Simulation summary

Compound	Symmetry	System	Functional	Remark	Result
NaInSnBr$_4$	P2$_1$/m	-	r²SCAN+rVV10	-	volume 33 Å³ per atom
Sc3AgGa2	P-3m1	-	DFT (r2SCAN)	-	states at the Fermi level 0.61 per eV per atom
Sr$_4$PtN	C2/c	-	DFT (r2SCAN)	-	mean interband ε2 from 800 to 2500 nm 18
Cs$_3$PmNb$_2$O$_8$	P$\bar{3}$m1	-	DFT (r2SCAN)	4f levels left out	energy above hull 11 meV/atom; density 4.80 g/cm³
SrNiPtGe2	I-4m2	-	DFT (r2SCAN)	metallic, and in good metals electrons carry most of the heat	bulk over shear modulus 2.47; longitudinal sound speed 3.81 km/s; transverse sound speed 1.95 km/s; mean sound speed 2.19 km/s; Debye temperature 244 K; minimum lattice thermal conductivity 0.60 W/(m K)
Co$_3$Ni$_2$Ir$_4$	C2/m	-	DFT (r2SCAN)	-	states at the Fermi level per eV per atom of its element (Co 3d) 0.85; states at the Fermi level per eV per atom of its element (Ni 3d) 0.90; states at the Fermi level per eV per atom of its element (Ir 5d) 0.91
LuTiSi	P4/nmm	-	DFT (r2SCAN)	-	elastic constant (C11) 153 GPa; elastic constant (C12) 92.4 GPa; elastic constant (C13) 55.3 GPa; elastic constant (C33) 204 GPa; elastic constant (C44) 68.8 GPa; elastic constant (C66) 105 GPa
CaLaFeO$_4$	I4mm	-	r²SCAN+U	-	electron effective mass 11.00 electron masses
CaY$_2$S$_4$	Pnma	-	DFT (r2SCAN)	-	mean Bader basin volume (Ca) 13.8 Å³; mean Bader basin volume (Y) 14.4 Å³; mean Bader basin volume (S) 30.9 Å³
Ca$_2$Ir$_4$Ga$_3$Sn	P$\bar{4}$m2	-	DFT (r2SCAN)	-	resistivity times mean free path along worst axis 33.4 ×10⁻¹⁶ Ω m²
Sc$_4$Pd$_2$Ag	R$\bar{3}$m	-	DFT (r2SCAN)	-	absorption of a small sphere in water (400 to 700 nm) 25 μm²/μm³; absorption of a small sphere in water (700 to 1350 nm) 8.1 μm²/μm³
Sr$_4$Nb$_3$O$_{10}$	I4/mmm	-	DFT (r2SCAN)	-	nearest neighbours (Nb–O) 2.00 Å; nearest neighbours (Sr–O) 2.42 Å
Cs$_2$NdSmSe$_4$	P2/m	-	r²SCAN+rVV10	-	formation energy -2.0 eV per atom
ordered VRuSb$_{0.5}$As$_{0.5}$	Pm	-	hybrid DFT (HSE06)	-	computed band gap 1.1 eV
Cs$_6$H$_2$Br$_3$F	C2/m	-	r²SCAN+rVV10	-	electron effective mass 0.65 electron masses
ScMgRu$_4$Ga$_2$	P4/mmm	-	DFT (r2SCAN)	-	reflectance (450 nm) 42 %; reflectance (550 nm) 36 %; reflectance (633 nm) 46 %; reflectance (650 nm) 51 %
MnNi$_4$Pt$_4$	I4/mmm	-	DFT (r2SCAN)	metallic, and in good metals electrons carry most of the heat	bulk over shear modulus 2.26; longitudinal sound speed 4.78 km/s; transverse sound speed 2.52 km/s; mean sound speed 2.82 km/s; Debye temperature 355 K; minimum lattice thermal conductivity 0.98 W/(m K)
W$_6$Mo$_5$Mn	P$\bar{1}$	-	DFT (r2SCAN)	-	plasma frequency 3.99 eV; rms Fermi velocity 4.28 ×10⁵ m/s; resistivity times mean free path 14.5 ×10⁻¹⁶ Ω m²; lowest plasma frequency 3.56 eV; highest plasma frequency 4.34 eV; resistivity times mean free path along best axis 12.7 ×10⁻¹⁶ Ω m²
Zr$_4$NbNi$_5$Sn$_5$	R3m	Sn-119 Moessbauer spectrometry	DFT (r2SCAN)	-	mean isomer shift against CaSnO3 or SnO2 1.50 mm/s
CaMg$_2$Zn$_6$	P6/mmm	-	DFT (r2SCAN)	-	states at the Fermi level per eV per atom of its element (Ca 3d) 0.52; states at the Fermi level per eV per atom of its element (Zn 3d) 0.005
CsTl2NbS4	I-42m	-	r²SCAN+rVV10	-	volume 31 Å³ per atom
Li$_3$MnO$_4$	Pmn2$_1$	-	r²SCAN+U	-	elastic constant (C44) 34.5 GPa; elastic constant (C55) 40.2 GPa; elastic constant (C66) 34.4 GPa
LaPS	Pnma	-	DFT (r2SCAN)	-	reflectance (450 nm) 33 %; reflectance (550 nm) 31 %; reflectance (633 nm) 31 %; reflectance (650 nm) 31 %
Rb$_2$NpSe$_3$	C2/m	-	r²SCAN+rVV10	-	bulk modulus 32 GPa